Compound; Symmetry; System; Method; Remark; Result
amorphous In-Ga-Zn oxide (In:Ga:Zn = 5:1:3); -; "O atom (bonded to 3 In and 1 Zn; 2.61 Å from the defect) at an O vacancy (charge +2; the missing O was bonded to 2 In, 1 Ga and 1 Zn; nearest metals In at 2.3 Å, In at 2.3 Å, Zn at 2.5 Å, Ga at 2.9 Å and In at 3.3 Å)"; LAK on r²SCAN geometries; "such values missed their lab check; a learned potential made the glass; the structure isn't a minimum in HSE06; includes a lasting rearrangement of the glass"; C_Q(¹⁷O) -3.06 MHz
gas-phase reaction RhCp(CO)(PH3) → RhCp(CO) + PH3; -; -; r²SCAN-D4//PBE0-D3(BJ); "not checked against measurements; the program warned about an electronic state; a ground state's spin is unsure"; bond-breaking enthalpy at 298 K 207.1 kJ/mol
amorphous InGaZnO4; -; "O atom (bonded to 1 In, 1 Ga and 2 Zn; 2.47 Å from the defect) at an O vacancy holding one H (charge -1; as H on metal; the missing O was bonded to 3 In and 1 Zn; nearest metals Zn at 1.7 Å, In at 2.0 Å, In at 2.3 Å, In at 2.3 Å and Zn at 3.0 Å)"; DFT (r2SCAN); "not checked against measurements; a learned potential made the glass; it may ionize in a larger cell; metals trap two of the electrons, and in HSE06 such forms are almost never as stable as charge +1; without the cell's charged background, about 0.2 eV higher per unit of positive charge; with the core hole its sign may differ"; "O 1s binding energy shift in the initial-state approximation, relative to the O mean in the pristine film -0.32 eV; initial-state chemical shift of the O 1s XPS binding energy from the same atom's defect-free value -0.07 eV"
beta-trisilicon tetranitride; -; interstitial silicon, charge -1, spin 1/2, about Cs symmetry, nucleus: N with 4 Si at 1.80 to 2.08 Å, 2.08 Å from the atom with the most spin; DD-PBE0 on HSE06 geometries; -; "¹⁴N isotropic hyperfine coupling constant -1.04 MHz; ¹⁴N dipolar HFCC A_dip (A∥ = A_iso + 2A_dip) 0.79 MHz; ¹⁴N nuclear quadrupole coupling constant -1.13 MHz; net unpaired spin inside the atomic Voronoi polyhedron 0.022 electrons"
[SnF(OH)₂]− in water; -; trigonal-pyramidal shape, multiplicity 1; B3LYP-D4/C-PCM with no outer waters; -; "length of the O–H bond to the most positive H atom 0.970 Å; zero-point energy 66.6 kJ/mol; co-ordination number of the tin centre 3"
α-cristobalite SiO2(101) with 4.9 NH2 per nm²; -; -; HSE06//r²SCAN+rVV10; "the surface is metastable, as it has a lower form; a thin slab's edges, which may be those of its other face"; valence band edge position vs. vacuum -6.70 eV
a-In–Ga–Zn–O with cation ratio In:Ga:Zn = 4:2:3; -; "Zn atom (bonded to 4 O; to 5 O without the defect; 2.83 Å from the defect) at an O vacancy holding one H (charge +1; as H on metal; the missing O was bonded to 1 In, 1 Ga and 2 Zn; nearest metals Ga at 1.7 Å, Zn at 2.1 Å, In at 2.5 Å, Zn at 2.8 Å and Zn at 3.5 Å)"; HSE06 on r²SCAN geometries; "such values missed their lab check; a learned potential made the glass; the sign means little, as η is near 1"; ⁶⁷Zn quadrupolar coupling constant C_Q -25.1 MHz
Al5 Ni2 Zr1; I4/mmm, tetragonal; (110) single crystal, transport along [11̄0], fully diffuse surface scattering (p = 0); r²SCAN + a Boltzmann size-effect model; "not checked against measurements; its bulk resistivity comes from a calculation that missed its lab check"; "resistivity of a 5 nm wide square wire at 295 K 35.9 μΩ cm; resistivity of a 10 nm wide square wire at 295 K 23.7 μΩ cm; resistivity of a 20 nm wide square wire at 295 K 17.2 μΩ cm"
fluorosilicate glass (SiOF) with 7 atomic percent fluorine (model composition Si₃₆F₈O₆₈); -; reaction Si-O + HF → Si-F + H-O of one molecule with one Si-O bond, at one Si–O bond (1.62 Å) chosen for its low-lying transition state, where the attacked Si has 1 F and 3 O neighbors and the leaving O has 2 Si neighbors and a bond angle of 122°; transition-state theory on r²SCAN+rVV10; "not checked against measurements; the glass is a bond-switching model; the attacked bond doesn't fully break; no tunnelling or back reaction"; log₁₀(k_0/s⁻¹) at 900 °C, with the zero-point term absorbed into the prefactor k_0 12.5
gaseous 1-methoxy-2-methyl-2-propanol (Hmmp); -; O atom (bonded to 2 C), isolated molecule; r²SCAN+rVV10; -; "min. O-C bond distance 1.41 Å; longest O–C bond 1.42 Å"
an isolated pair of neutral Zn and Nb atoms; -; lowest electronic state found, relative to the separate atoms; scalar-relativistic ωB97M-V; not checked against measurements; "interaction energy at a separation of 0.3 Å 7895.3 eV; interaction energy at a separation of 0.35 Å 5313.7 eV; interaction energy at a separation of 0.4 Å 3689.2 eV; interaction energy at a separation of 0.45 Å 2627.9 eV; interaction energy at a separation of 0.5 Å 1931.6 eV; interaction energy at a separation of 0.6 Å 1052.2 eV"
4H-carborundum; -; pair made of interstitial carbon and titanium incorporated on the silicon sublattice, 4H polytype, charge +2, Cs symmetry, local vibrational mode: the 2nd highest of 2, mainly a stretch of Si-C, in a phonon gap; DFT (r2SCAN); its lab check passed, but had no case like this; "harmonic vibrational frequency 657 cm⁻¹; harmonic frequency with ¹³C substituted for ¹²C at the defect C atom 648 cm⁻¹; harmonic frequency with one ²⁸Si atom 1.88 Å from the defect's C replaced by ³⁰Si 653 cm⁻¹"
OH-terminated amorphous HfO₂ (6.7 OH nm⁻²); -; inhibitor layer of methanethiol (bound by MeSH + OH* → CH3S* + H2O), 1.19 nm² supercell; optB88-vdW//r²SCAN+rVV10; "r2SCAN+rVV10 missed its lab check on layers' densities and losses; one patch of a glass that a learned potential made"; "mean reaction energy of the molecules added between 0 and 0.8 per nm² 0.07 eV; mean reaction energy of the molecules added between 0.8 and 1.7 per nm² 0.12 eV; mean reaction energy of the molecules added between 1.7 and 2.5 per nm² -0.17 eV; mean reaction energy of the molecules added between 2.5 and 3.3 per nm² 0.26 eV; mean reaction energy of the molecules added between 3.3 and 4.2 per nm² 0.66 eV"
reaction OsF(g) → Os(g) + F(g); -; -; r²SCAN-D4//ωB97X-D3(BJ); "not checked against measurements; includes a large, rough spin-orbit shift"; bond dissociation energy at 0 K 4.81 eV
reaction SnF₄(OH₂)(g) + e⁻ → SnF₄⁻(g) + H₂O(g); -; -; B2GP-PLYP-D3(BJ)//ωB97X-D3(BJ); not checked against measurements; 0 K thermochemical threshold energy -1.77 eV
Si; Fd-3m; Bi on Si's site at the coherent twin boundary on (111), charge 0, with its carrier, as in a heavily doped crystal, relative to its site in the bulk; PBEsol on rescaled r²SCAN geometries (VASP); not checked against measurements; "relative energy of the site with local hexagonal stacking at a distance of 1.2 Å from the middle of the fault -0.052 eV; E_site at d = 2.0 Å from the fault center (cubic layer) -0.045 eV"